First-principles data

1. CdAl4Sb4S (R3m): HSE06 + spin-orbit coupling thermopower of the undoped material at 600 K assuming DOS-proportional scattering -673 uV/K, thermopower of the undoped material at 900 K assuming DOS-proportional scattering -468 uV/K
2. ZnSnAs2 (P-4m2): r²SCAN + spin-orbit coupling (remark: The undoped crystal's own electrons and holes change the coefficient by 10 μV/K or more up to 10¹⁸ per cm³ at 300 K, up to 10¹⁹ at 600 K and up to 10²⁰ at 900 K, and the second set's often at heavier doping and lower temperature too. Those values, of which some even have their sign reversed, hang on the gap, and on giving electrons and holes the same relaxation time. r2SCAN usually makes a gap too narrow. HSE06 gives these bands a gap of 0.42 eV) thermopower of the undoped material at room temperature assuming DOS-proportional scattering -150 uV/K, thermopower of the undoped material at 600 K assuming DOS-proportional scattering -75 uV/K, thermopower of the undoped material at 900 K assuming DOS-proportional scattering -57 uV/K
3. C9H9Br2CuN2 (C2/m): HSE06 + spin-orbit coupling (remark: The electrons are so heavy that they may hop rather than move in bands, which the calculation assumes) thermopower of the undoped material at 600 K assuming DOS-proportional scattering -969 uV/K, thermopower of the undoped material at 900 K assuming DOS-proportional scattering -702 uV/K
4. CsGa7 (R-3m): HSE06 + spin-orbit coupling thermopower of the undoped material at room temperature assuming DOS-proportional scattering 52 uV/K, thermopower of the undoped material at 600 K assuming DOS-proportional scattering 101 uV/K, thermopower of the undoped material at 900 K assuming DOS-proportional scattering 107 uV/K
5. ordered Hg0.5Cd0.5Te (I-42d): HSE06 + spin-orbit coupling thermopower of the undoped material at room temperature assuming DOS-proportional scattering -775 uV/K, thermopower of the undoped material at 600 K assuming DOS-proportional scattering -375 uV/K, thermopower of the undoped material at 900 K assuming DOS-proportional scattering -245 uV/K
6. ordered AgInTe1.5S0.5 (C2): r²SCAN + spin-orbit coupling (remark: The undoped crystal's own electrons and holes change the coefficient by 10 μV/K or more up to 10¹⁸ per cm³ at 600 K and up to 10¹⁹ at 900 K, and the second set's often at heavier doping and lower temperature too. Those values, of which some even have their sign reversed, hang on the gap, and on giving electrons and holes the same relaxation time. r2SCAN usually makes a gap too narrow. HSE06 gives these bands a gap of 0.94 eV) thermopower of the undoped material at room temperature assuming DOS-proportional scattering -876 uV/K, thermopower of the undoped material at 600 K assuming DOS-proportional scattering -438 uV/K, thermopower of the undoped material at 900 K assuming DOS-proportional scattering -284 uV/K
7. CaCl2-type PtO2: r²SCAN + spin-orbit coupling (remark: The undoped crystal's own electrons and holes change the coefficient by 10 μV/K or more up to 10¹⁸ per cm³ at 600 K and up to 10²⁰ at 900 K, and the second set's often at heavier doping and lower temperature too. Those values, of which some even have their sign reversed, hang on the gap, and on giving electrons and holes the same relaxation time. r2SCAN usually makes a gap too narrow. HSE06 gives these bands a gap of 2.04 eV) thermopower of the undoped material at 600 K assuming DOS-proportional scattering -120 uV/K, thermopower of the undoped material at 900 K assuming DOS-proportional scattering -234 uV/K
8. Sn2TeSe6 (C2/m): HSE06 + spin-orbit coupling thermopower of the undoped material at room temperature assuming DOS-proportional scattering -413 uV/K, thermopower of the undoped material at 600 K assuming DOS-proportional scattering -197 uV/K, thermopower of the undoped material at 900 K assuming DOS-proportional scattering -124 uV/K
9. RuSbS (P21/c): HSE06 + spin-orbit coupling thermopower of the undoped material at 900 K assuming DOS-proportional scattering 685 uV/K
10. Sn3SeS3 (P21/m): r²SCAN + spin-orbit coupling (remark: The undoped crystal's own electrons and holes change the coefficient by 10 μV/K or more up to 10¹⁹ per cm³ at 300 K, up to 10²⁰ at 600 K and up to 10²⁰ at 900 K, and the second set's often at heavier doping and lower temperature too. Those values, of which some even have their sign reversed, hang on the overlap, and on giving electrons and holes the same relaxation time. r2SCAN can close a real gap. HSE06 gives these bands a gap of 0.20 eV) thermopower of the undoped material at room temperature assuming DOS-proportional scattering 5 uV/K, thermopower of the undoped material at 600 K assuming DOS-proportional scattering 46 uV/K, thermopower of the undoped material at 900 K assuming DOS-proportional scattering 50 uV/K
11. Ba2CdUO6 (Fm-3m): r²SCAN + spin-orbit coupling thermopower of the undoped material at 900 K assuming DOS-proportional scattering 990 uV/K
12. NbTe4 (P4/mcc): HSE06 + spin-orbit coupling thermopower of the undoped material at room temperature assuming DOS-proportional scattering 1 uV/K, thermopower of the undoped material at 600 K assuming DOS-proportional scattering 0 uV/K, thermopower of the undoped material at 900 K assuming DOS-proportional scattering 0 uV/K
13. K2NiAs2 (Cmcm): HSE06 + spin-orbit coupling thermopower of the undoped material at 900 K assuming DOS-proportional scattering -784 uV/K
14. GeAsP (P21): HSE06 + spin-orbit coupling thermopower of the undoped material at 900 K assuming DOS-proportional scattering -597 uV/K
15. BaCuN (C2/c): r²SCAN + spin-orbit coupling (remark: The undoped crystal's own electrons and holes change the coefficient by 10 μV/K or more up to 10²⁰ per cm³ at 300 K, up to 10²⁰ at 600 K and up to 10²¹ at 900 K, and the second set's often at heavier doping and lower temperature too. Those values, of which some even have their sign reversed, hang on the gap, and on giving electrons and holes the same relaxation time. r2SCAN can close a real gap. HSE06 gives these bands a gap of 0.55 eV) thermopower of the undoped material at room temperature assuming DOS-proportional scattering -122 uV/K, thermopower of the undoped material at 600 K assuming DOS-proportional scattering -101 uV/K, thermopower of the undoped material at 900 K assuming DOS-proportional scattering -86 uV/K
16. CaLaBiTe (R3m): HSE06 + spin-orbit coupling thermopower of the undoped material at room temperature assuming DOS-proportional scattering 93 uV/K, thermopower of the undoped material at 600 K assuming DOS-proportional scattering 24 uV/K, thermopower of the undoped material at 900 K assuming DOS-proportional scattering -6 uV/K
17. In2Te2S (C2/m): HSE06 + spin-orbit coupling thermopower of the undoped material at 900 K assuming DOS-proportional scattering -620 uV/K
18. SbSe (Imm2): r²SCAN + spin-orbit coupling (remark: The undoped crystal's own electrons and holes change the coefficient by 10 μV/K or more up to 10²⁰ per cm³ at 300 K, up to 10²⁰ at 600 K and up to 10²⁰ at 900 K, and the second set's often at heavier doping and lower temperature too. Those values, of which some even have their sign reversed, hang on the overlap, and on giving electrons and holes the same relaxation time. r2SCAN can close a real gap. HSE06 gives these bands a gap of 0.02 eV) thermopower of the undoped material at room temperature assuming DOS-proportional scattering -34 uV/K, thermopower of the undoped material at 600 K assuming DOS-proportional scattering -23 uV/K, thermopower of the undoped material at 900 K assuming DOS-proportional scattering -29 uV/K
19. Bi2Sn2Se5 (P-3m1): HSE06 + spin-orbit coupling thermopower of the undoped material at room temperature assuming DOS-proportional scattering -214 uV/K, thermopower of the undoped material at 600 K assuming DOS-proportional scattering -106 uV/K, thermopower of the undoped material at 900 K assuming DOS-proportional scattering -89 uV/K
20. CuPt2S4 (P2/m): r²SCAN + spin-orbit coupling (remark: The undoped crystal's own electrons and holes change the coefficient by 10 μV/K or more up to 10¹⁹ per cm³ at 600 K and up to 10²⁰ at 900 K, and the second set's often at heavier doping and lower temperature too. Those values, of which some even have their sign reversed, hang on the gap, and on giving electrons and holes the same relaxation time. r2SCAN usually makes a gap too narrow. HSE06 gives these bands a gap of 0.98 eV) thermopower of the undoped material at room temperature assuming DOS-proportional scattering -452 uV/K, thermopower of the undoped material at 600 K assuming DOS-proportional scattering -185 uV/K, thermopower of the undoped material at 900 K assuming DOS-proportional scattering -113 uV/K
21. SrAu2O4 (I41/a): r²SCAN + spin-orbit coupling thermopower of the undoped material at 900 K assuming DOS-proportional scattering -586 uV/K
22. Y2CuInS4 (Cmcm): r²SCAN + spin-orbit coupling (remark: The undoped crystal's own electrons and holes change the coefficient by 10 μV/K or more up to 10¹⁸ per cm³ at 900 K, and the second set's often at heavier doping and lower temperature too. Those values hang on the gap, and on giving electrons and holes the same relaxation time. r2SCAN usually makes a gap too narrow. HSE06 gives these bands a gap of 1.35 eV) thermopower of the undoped material at 600 K assuming DOS-proportional scattering 62 uV/K, thermopower of the undoped material at 900 K assuming DOS-proportional scattering -53 uV/K
23. AuAsS (Pca21): r²SCAN + spin-orbit coupling (remark: The undoped crystal's own electrons and holes change the coefficient by 10 μV/K or more up to 10¹⁸ per cm³ at 600 K and up to 10¹⁹ at 900 K, and the second set's often at heavier doping and lower temperature too. Those values hang on the gap, and on giving electrons and holes the same relaxation time. r2SCAN usually makes a gap too narrow. HSE06 gives these bands a gap of 0.84 eV) thermopower of the undoped material at room temperature assuming DOS-proportional scattering -590 uV/K, thermopower of the undoped material at 600 K assuming DOS-proportional scattering -300 uV/K, thermopower of the undoped material at 900 K assuming DOS-proportional scattering -169 uV/K
24. LaCuSi (P63/mmc): r²SCAN + spin-orbit coupling (remark: The undoped crystal's own electrons and holes change the coefficient by 10 μV/K or more up to 10²¹ per cm³ at 300 K, up to 10²¹ at 600 K and up to 10²¹ at 900 K, and the second set's often at heavier doping and lower temperature too. Those values, of which some even have their sign reversed, hang on the overlap, and on giving electrons and holes the same relaxation time. r2SCAN can close a real gap. HSE06 gives these bands no gap) thermopower of the undoped material at room temperature assuming DOS-proportional scattering 20 uV/K, thermopower of the undoped material at 600 K assuming DOS-proportional scattering 30 uV/K, thermopower of the undoped material at 900 K assuming DOS-proportional scattering 28 uV/K
25. SnS (Cmc21): r²SCAN + spin-orbit coupling thermopower of the undoped material at 600 K assuming DOS-proportional scattering -487 uV/K, thermopower of the undoped material at 900 K assuming DOS-proportional scattering -390 uV/K
26. HfBe5 (P6/mmm): HSE06 + spin-orbit coupling thermopower of the undoped material at room temperature assuming DOS-proportional scattering -7 uV/K, thermopower of the undoped material at 600 K assuming DOS-proportional scattering -7 uV/K, thermopower of the undoped material at 900 K assuming DOS-proportional scattering -6 uV/K
27. CuInP2Se6 (P-31c): r²SCAN + spin-orbit coupling (remark: The undoped crystal's own electrons and holes change the coefficient by 10 μV/K or more up to 10¹⁹ per cm³ at 600 K and up to 10²⁰ at 900 K, and the second set's often at heavier doping and lower temperature too. Those values, of which some even have their sign reversed, hang on the gap, and on giving electrons and holes the same relaxation time. r2SCAN usually makes a gap too narrow. HSE06 gives these bands a gap of 1.22 eV) thermopower of the undoped material at room temperature assuming DOS-proportional scattering -844 uV/K, thermopower of the undoped material at 600 K assuming DOS-proportional scattering -382 uV/K, thermopower of the undoped material at 900 K assuming DOS-proportional scattering -232 uV/K
28. Ag2CdSnTe4 (I-42m): HSE06 + spin-orbit coupling thermopower of the undoped material at room temperature assuming DOS-proportional scattering -642 uV/K, thermopower of the undoped material at 600 K assuming DOS-proportional scattering -322 uV/K, thermopower of the undoped material at 900 K assuming DOS-proportional scattering -218 uV/K
29. ordered CuInSe1.5S0.5 (C2): r²SCAN + spin-orbit coupling (remark: The undoped crystal's own electrons and holes change the coefficient by 10 μV/K or more up to 10¹⁸ per cm³ at 300 K, up to 10¹⁹ at 600 K and up to 10²⁰ at 900 K, and the second set's often at heavier doping and lower temperature too. Those values, of which some even have their sign reversed, hang on the gap, and on giving electrons and holes the same relaxation time. r2SCAN usually makes a gap too narrow. HSE06 gives these bands a gap of 0.85 eV) thermopower of the undoped material at room temperature assuming DOS-proportional scattering -170 uV/K, thermopower of the undoped material at 600 K assuming DOS-proportional scattering -80 uV/K, thermopower of the undoped material at 900 K assuming DOS-proportional scattering -56 uV/K
30. rock salt LuBi: HSE06 + spin-orbit coupling thermopower of the undoped material at room temperature assuming DOS-proportional scattering -1 uV/K, thermopower of the undoped material at 600 K assuming DOS-proportional scattering -3 uV/K, thermopower of the undoped material at 900 K assuming DOS-proportional scattering -3 uV/K
31. BrCl (Cmcm): r²SCAN + spin-orbit coupling thermopower of the undoped material at 900 K assuming DOS-proportional scattering 475 uV/K
32. TiTeSe4 (Imma): r²SCAN + spin-orbit coupling (remark: The undoped crystal's own electrons and holes change the coefficient by 10 μV/K or more up to 10¹⁸ per cm³ at 300 K, up to 10¹⁹ at 600 K and up to 10²⁰ at 900 K, and the second set's often at heavier doping and lower temperature too. Those values hang on the gap, and on giving electrons and holes the same relaxation time. r2SCAN usually makes a gap too narrow. HSE06 gives these bands a gap of 0.45 eV) thermopower of the undoped material at room temperature assuming DOS-proportional scattering 264 uV/K, thermopower of the undoped material at 600 K assuming DOS-proportional scattering 125 uV/K, thermopower of the undoped material at 900 K assuming DOS-proportional scattering 80 uV/K